Computed values

compound & case & theory & remark & Se–H distance (center to ligand) [Å] & Se–N distance [Å] & ∠H–Se–N [degrees] \\
\hline
gaseous SeH(NEt2)⁺ & doublet, cation of: (diethylamido)hydridoselenium & ωB97X-D3(BJ) & the ion is at best metastable & 1.471 & 1.780 & 94 \\